Simulation summary

Crystal; Case; Method; Remark; Result
non-crystalline InGaZnO4 formed by cooling at 3 kelvin per picosecond; "Ga atom (bonded to 4 O; 2.16 Å from the defect) at an O vacancy (charge +2; the missing O was bonded to 1 In, 1 Ga and 1 Zn; nearest metals Ga at 2.2 Å, In at 2.3 Å, Zn at 2.3 Å, Zn at 2.7 Å and Zn at 3.2 Å)"; HSE06 on r2SCAN geometries; "such values missed their lab check; a learned potential made the glass"; ⁷¹Ga quadrupolar coupling constant C_Q 31.2 MHz
amorphous 1:4:1 indium-gallium-zinc oxide; "Ga atom (bonded to 5 O; 3.35 Å from the defect) at an O vacancy (charge +2; the missing O was bonded to 1 In and 2 Ga; nearest metals Ga at 1.7 Å, Ga at 2.1 Å, In at 2.8 Å, Zn at 3.0 Å and Ga at 3.4 Å)"; LAK on r2SCAN geometries; "such values missed their lab check; a learned potential made the glass"; ⁷¹Ga quadrupolar coupling constant C_Q -9.4 MHz
Ga2O3 in the amorphous phase; Ga atom (bonded to 5 O at 1.83 to 2.22 Å), defect-free, melt-quenched sample 2; LAK on r2SCAN geometries; "such values missed their lab check; a learned potential made the glass"; ⁷¹Ga quadrupolar coupling constant C_Q 15.7 MHz
amorphous gallium-zinc oxide (1:5 Ga:Zn); "Ga atom (bonded to 4 O; 3.03 Å from the defect) at an O vacancy holding one H (charge +1; as H on metal; the missing O was bonded to 2 Ga and 1 Zn; nearest metals Ga at 1.7 Å, Zn at 1.8 Å, Ga at 3.0 Å, Zn at 3.5 Å and Zn at 3.5 Å)"; LAK on r2SCAN geometries; "such values missed their lab check; a learned potential made the glass; includes a lasting rearrangement of the glass; the sign means little, as η is near 1"; ⁷¹Ga quadrupolar coupling constant C_Q -12.3 MHz
amorphous 1:3:2 indium-gallium-zinc oxide; "Ga atom (bonded to 4 O; 3.63 Å from the defect) at interstitial H (charge -1; as a hydroxyl; nearest metals Ga at 2.4 Å, Zn at 2.6 Å, In at 3.0 Å, Ga at 3.1 Å and Zn at 3.3 Å)"; HSE06 on r2SCAN geometries; "such values missed their lab check; a learned potential made the glass; metals trap two of the electrons, and in HSE06 such forms are almost never as stable as charge +1; includes a lasting rearrangement of the glass"; ⁷¹Ga quadrupolar coupling constant C_Q -19.7 MHz
amorphous 2:2:1 indium-gallium-zinc oxide; "Ga atom (bonded to 4 O; 3.11 Å from the defect) at interstitial H (charge +1; as a hydroxyl; nearest metals In at 2.6 Å, In at 2.8 Å, In at 2.9 Å, In at 3.0 Å and Ga at 3.1 Å)"; LAK on r2SCAN geometries; "such values missed their lab check; a learned potential made the glass; the sign means little, as η is near 1"; ⁷¹Ga quadrupolar coupling constant C_Q -10.5 MHz
amorphous 1:3:6 indium-gallium-zinc oxide; Ga atom (bonded to 4 O at 1.79 to 1.93 Å), defect-free, melt-quenched sample 2; r2SCAN with semicore states; "such values missed their lab check; a learned potential made the glass; the sign means little, as η is near 1"; ⁷¹Ga quadrupolar coupling constant C_Q 27.7 MHz
amorphous gallium-zinc oxide (5:1 Ga:Zn); "Ga atom (bonded to 4 O; 3.87 Å from the defect) at an O vacancy holding one H (charge +1; as H on metal; the missing O was bonded to 3 Ga; nearest metals Ga at 1.7 Å, Ga at 1.8 Å, Ga at 2.2 Å, Ga at 3.5 Å and Ga at 3.5 Å)"; r²SCAN; "such values missed their lab check; a learned potential made the glass"; "⁷¹Ga quadrupolar coupling constant C_Q 23.6 MHz; quadrupolar asymmetry parameter ηQ 0.58"